Calculated properties

With r2SCAN, we obtain for Sc2CoAg [P4/mmm] an ω_p of 4.35 eV, a √⟨v_F²⟩ of 4.69 ×10⁵ m/s, a ρ_0λ product of 13.3 ×10⁻¹⁶ Ω m², a lowest plasma frequency ω_p of 3.10 eV, a largest principal value of ω_p of 4.85 eV and a resistivity–mean free path product along the best axis of 11.4 ×10⁻¹⁶ Ω m². Calculations on GeMn4S8 [F222] with r2SCAN yield a rigidity modulus of 19.2 GPa, an E-modulus of 46.2 GPa, a Poisson's ratio σ of 0.20, a D_calc of 3.47 g/cm³, a bulk modulus of elasticity of 16.4 GPa and a universal anisotropy index A^U of 3.6. With r2SCAN, we obtain for Ni3Pt2 [Fdd2] a Pt magnetic moment of 0.37 μB. Calculations on MoPd2Au2 [P-3m1] with r2SCAN yield a minimum Mo–Pd interatomic distance of 2.73 Å and a nearest-neighbour Au–Au distance of 2.81 Å.